{"compound": "β-Si3N4", "system": "defect pair of a silicon-on-nitrogen antisite defect and the nitrogen vacancy, charge -3, spin 1/2, on the N site with 3 Si at a mean 1.74 Å and the N site with 3 Si at a mean 1.74 Å, about C1 symmetry, nucleus: N with 3 Si at 1.71 to 1.86 Å, 1.86 Å from the atom with the most spin", "method": "HSE06", "integrated p spin density inside the atomic PAW sphere [electrons]": 0.032}
{"compound": "alpha-quartz SiO2", "space_group": "P3221, no. 154", "system": "defect pair of a magnesium-for-silicon substitution and a nitrogen-for-oxygen substitution, charge +2, spin 1/2, about C1 symmetry, nucleus: N with 2 O at 1.31 to 1.47 Å, part of the defect and with the most spin", "method": "HSE06", "integrated p spin density inside the atomic PAW sphere [electrons]": 0.557}
{"compound": "monoclinic HfO2", "space_group": "P21/c, no. 14", "system": "boron-for-hafnium substitution, charge +1, spin 1, about C1 symmetry, nucleus: O with 3 Hf at 2.07 to 2.12 Å, 2.85 Å from the atom with the most spin", "method": "HSE06", "remark": "a lower, rearranged state exists", "integrated p spin density inside the atomic PAW sphere [electrons]": 0.038}